First-principles data

Calculations on the (10-10) surface of CaNiO3 (P6322) with r2SCAN+U yield an adsorption energy for H$_{2}$O bound to a cationic metal or metalloid centre of -1.11 eV, an adsorption energy for NH$_{3}$ bound to a cationic metal or metalloid centre of -0.92 eV and an adsorption energy difference (H$_{2}$O minus NH$_{3}$) at a metal or metalloid cation site of -0.19 eV.

Calculations on CaMn$_{4}$O$_{8}$ (0 1 0) (P2$_{1}$/c, monoclinic) (on: cation) with r²SCAN yield an adsorption energy for H$_{2}$O bound to a cationic metal or metalloid centre of -0.98 eV, an adsorption energy for NH$_{3}$ bound to a cationic metal or metalloid centre of -0.92 eV and an adsorption energy difference (H$_{2}$O minus NH$_{3}$) at a metal or metalloid cation site of -0.05 eV.

Calculations on LuVO$_{3}$ perovskite (1 2 1) with r2SCAN+U (remark: with the H2O split) yield an adsorption energy for H$_{2}$O bound to a cationic metal or metalloid centre of -1.57 eV and an adsorption energy difference (CO minus H$_{2}$O) at a metal or metalloid cation site of 0.70 eV.

With r2SCAN+U, we obtain for the (2 0 1) surface plane of Mn$_{3}$O$_{2}$(BO$_{3}$) (Pbam, orthorhombic) (remark: with the H2O split) an adsorption energy for H$_{2}$O bound to a cationic metal or metalloid centre of -1.18 eV and an adsorption energy difference (CO minus H$_{2}$O) at a metal or metalloid cation site of 0.50 eV.